Simulation summary

Ta(NH)Cl₄* → TaCl₄* + NH* on the N-terminated ε-TaN(101̄1) surface
functional: harmonic transition-state theory on r2SCAN+rVV10//rev-vdW-DF2
remark: the same calculation in rev-vdW-DF2 missed its lab check on barriers; a bond is so stretched that an adsorbate may be little more than its pieces; the barrier may be far too high, as the path may not begin at the reactant's lowest pose
log10(kf/s⁻¹) at 200 °C: -3.9
log10(kf/s⁻¹) at 300 °C: -1.0
log10(kf/s⁻¹) at 400 °C: 1.0

single Cu adatom on the Ru(0001) surface whose outermost layer is one-quarter Zn
functional: RPBE
remark: the same calculation in r2SCAN+rVV10 missed its lab check on metal adatoms; the added element's arrangement is assumed
adsorption energy relative to the free atom (negative = bound): -2.757 eV

Zr₂Ag (I4/mmm, No. 139), r2SCAN lattice parameters and atomic positions
functional: r2SCAN + Boltzmann transport with a constant relaxation time
remark: this method missed its lab check on Hall coefficients for a constant mean free path; the mean Hall coefficient's sign depends on the scattering that is assumed
weak-field ordinary Hall coefficient at 295 K with the magnetic field along the a axis: 5.01 ×10⁻¹⁰ m³/C
low-field ordinary Hall coefficient RH at 295 K for B ∥ c: 1.12 ×10⁻¹⁰ m³/C
directionally averaged low-field Hall coefficient R0 at T = 295 K: 3.71 ×10⁻¹⁰ m³/C

transfer of one CH₃CH(CH₂)CH₃ ligand from adsorbed Al(CH₃CH(CH₂)CH₃)2(Me-amd) to the Al/Rh-terminated RhAl(110) surface to leave adsorbed Al(CH₃CH(CH₂)CH₃)(Me-amd), Me-amd: N,N'-dimethylacetamidinate
functional: r2SCAN+rVV10//rev-vdW-DF2
remark: this method puts whole depositions too far uphill
reaction energy at infinite separation of the adsorbed species: -0.34 eV

cubic AlP, iron interstitial
functional: DD-RSH-CAM
remark: a lower state may be missing; less sure for a partly filled d or f shell; this method missed its lab check
(2+/1+) defect level above the top of the valence band: 1.46 eV
(2+/1+) defect level below the bottom of the conduction band: 1.03 eV

gaseous InMe2(OAc)⁺, doublet, cation of: (acetato)dimethylindium
functional: ωB97X-D3(BJ)
O–In–O interatomic angle: 62 deg

amorphous In-Ga oxide (In:Ga = 1:2), O atom (bonded to 1 In and 2 Ga; 3.11 Å from the defect) at an O vacancy holding one H (charge +1; as H on metal; the missing O was bonded to 4 Ga; nearest metals Ga at 1.8 Å, Ga at 2.0 Å, Ga at 2.2 Å, Ga at 2.2 Å and Ga at 3.3 Å)
functional: HSE06 on r2SCAN geometries
remark: such values missed their lab check; a learned potential made the glass
NQCC C_Q for ¹⁷O: 5.64 MHz

H + Cu system (two neutral atoms in free space), lowest-energy state found, zero impact parameter, as a function of c.m. collision energy
functional: scalar-relativistic LDA
remark: not checked against measurements
r_min(E = 1 eV): 0.953 Å
r_min(E = 3 eV): 0.892 Å
r_min(E = 10 eV): 0.762 Å
r_min(E = 30 eV): 0.598 Å
r_min(E = 100 eV): 0.4184 Å
r_min(E = 300 eV): 0.2813 Å

amorphous form of Ga₂O₃, O atom (bonded to 3 Ga; 2.83 Å from the defect) at an O vacancy (charge 0; the missing O was bonded to 3 Ga; nearest metals Ga at 1.3 Å, Ga at 1.7 Å, Ga at 3.0 Å, Ga at 3.2 Å and Ga at 3.3 Å)
functional: LAK on r2SCAN geometries
remark: such values missed their lab check; a learned potential made the glass; includes a lasting rearrangement of the glass; the sign means little, as η is near 1
NQCC C_Q for ¹⁷O: -4.34 MHz

the gas-phase dissociative electron attachment e⁻ + SnMe(NMe2) → SnMe + NMe2⁻
functional: PBE0-D3(BJ)//ωB97X-D3(BJ)
remark: not checked against measurements
thermochemical threshold Eth(0 K): 2.21 eV

monoclinic ZrO₂, substitutional arsenic on the zirconium site, spin-1/2 center with charge 0 and roughly C1 symmetry
functional: r2SCAN on HSE06 geometries
remark: this charge is never the stable one
total net spin on arsenic atoms: 0.34 electrons
total net spin on oxygen atoms: 0.64 electrons
total net spin on zirconium atoms: 0.02 electrons

H-passivated Ge(111), neutral P atom on Ge's site, periodic surface cell, 1.25 nm²
functional: r2SCAN+rVV10
average P-host bond distance d_avg (surface atomic layer): 2.40 Å
average bond distance ⟨r⟩ to the surrounding host atoms for P in the second atomic plane: 2.39 Å
average bond distance ⟨r⟩ to the surrounding host atoms for P in the third atomic plane: 2.40 Å
mean length of the P atom's bonds to the host (in the fourth atomic layer): 2.42 Å
mean length of the P atom's bonds to the host (in the eighth atomic layer): 2.43 Å
mean length of the P atom's bonds to the host (in the top atomic layer, without that site's H): 2.39 Å

Ce-alloyed polar Pca2₁ Hf₀.₅Zr₀.₅O₂ with Ce on 12.5% of cation sites, fully relaxed (zero stress), one Hf₁₄Zr₁₄Ce₄O₆₄ SQS realization, single ferroelectric domain, Voigt axes 1 ∥ long lattice vector and 3 ∥ P counted from fluorite
functional: PBEsol
remark: not checked against measurements
stiffness coefficient C44: 80 GPa
stiffness coefficient C55: 77 GPa
stiffness coefficient C66: 111 GPa

Mo₅Si₃ (I4/mcm, No. 140), exchange of a host Mo atom with a neighboring Mo vacancy, migration between symmetry-equivalent Mo sites at Wyckoff position 16k, jump length 2.86 Å, vector (0, 0.15, -0.5) in lattice coordinates
functional: r2SCAN + a wind-force scattering model
remark: this method missed its lab check; its sign is often wrong in transition metals
K (= Z*w·ρ, j ∥ jump direction, negative along the electron flow): -220 μΩ·cm
wind-force parameter K = Z*w ρ for c-axis current (negative when the electron wind pushes the atom along the electron flow): -268 μΩ·cm
electron-wind parameter K, effective wind charge number multiplied by resistivity, current in the basal plane perpendicular to c (negative sign: push along the electron flow): -88 μΩ·cm

Sc-doped rutile TiO₂ with 1 Sc replacing Ti and 1 interstitial H per 8 formula units, lowest-energy config. found, stress = 0, SG P1, ideal rutile axes, a ≤ b
functional: r2SCAN+rVV10
remark: this method missed its lab check; undoped rutile TiO2 comes out much too soft
soft-mode frequency along the a axis: 78 1/cm
soft-mode frequency (E ∥ b): 176 1/cm
c-axis soft-mode frequency: 116 1/cm
relative contribution of the soft mode to the lattice dielectric constant along a: 0.17
soft-mode fraction of the ionic dielectric constant along b: 0.48
proportion of the ionic dielectric response along c arising from the soft phonon: 0.11

copper (111) surface, bare before adsorption, with 18.2 × 10¹⁴ S atoms/cm² adsorbed, 0.66 nm^2 surface supercell
functional: RPBE//r2SCAN+rVV10
remark: a rebuilt layer, which a real surface needn't reach; r2SCAN+rVV10 missed its lab check on level shifts
electronic work function: 5.39 eV
shift in work function (ΔΦ) caused by the surface modification: 0.73 eV

gaseous SO2Br2, name: dibromodioxosulfur
functional: B2GP-PLYP-D3(BJ)//ωB97X-D3(BJ)
remark: not checked against measurements
vertical ionization energy: 11.23 eV
adiabatic IE: 10.91 eV
vertical first electron affinity: 1.65 eV
adiabatic electron affinity: 3.18 eV
vertical detachment energy (VDE) of the anion: 4.22 eV

2H-MoSe₂, boron interstitial
functional: HSE06
remark: a lower state may be missing; this method missed its lab check
(1+/0) defect level above the top of the valence band: 0.42 eV
(1+/0) defect level below the bottom of the conduction band: 0.99 eV
(0/1-) defect level above the top of the valence band: 0.69 eV
(0/1-) defect level below the bottom of the conduction band: 0.72 eV

subsurface interstitial H under the Al(111) surface, 2.0 H atoms/nm², most stable site up to 2.15 Å deep
functional: rev-vdW-DF2
height of the hydrogen atom over the uppermost atoms of the pristine surface: -1.63 Å
shortest H–Al distance: 1.89 Å
Bader net atomic charge Q(H): -1.04 e

dissociation of CBrI₃⁻ into CI₃⁻ and Br in the gas phase
functional: ωB97M-V//ωB97X-D3(BJ)
remark: not checked against measurements
dissociation energy at 0 K: 1.69 eV

gas-phase reaction BH2Me → BH + CH4
functional: transition-state theory on r2SCAN-D4//PBE0-D3(BJ)
remark: not checked against measurements
log10 k∞ (s⁻¹) at 200 °C: -28.7
log10 k∞ (s⁻¹) at 300 °C: -21.4
log10 k∞ (s⁻¹) at 400 °C: -16.2

fcc-Ir(111)/H/fcc-Ir(111) with an interfacial H areal density of 6.9 nm⁻², stack order bottom → top, close-packed atomic rows parallel, both electrodes aligned
functional: r2SCAN
remark: an idealized interface
mean net atomic charge of interlayer H (Bader analysis): -0.11 e
minimum H-Ir distance: 1.80 Å

fluorinated anatase TiO2(101), with 10.3 F per nm², reaction Ti* + F* + Hhfac(g) → Ti(hfac)* + HF(g) at a top Ti atom (originally bonded to 4 O and 2 F), 1.16 nm² cell
functional: HSE06-D3(BJ)//r2SCAN+rVV10
remark: not checked against measurements
energy change on ligand uptake: 0.25 eV

Al-enriched APB on (1 0 0) with fault vector 1/2[1 1̄ 1] in CsCl-type NiAl
functional: r2SCAN
excess volume per area (against the perfect crystal with as many atoms): 0.40 Å
shortest Al–Al interatomic distance: 2.78 Å
minimum Al-Ni distance: 2.43 Å
shortest Ni–Ni interatomic distance: 2.86 Å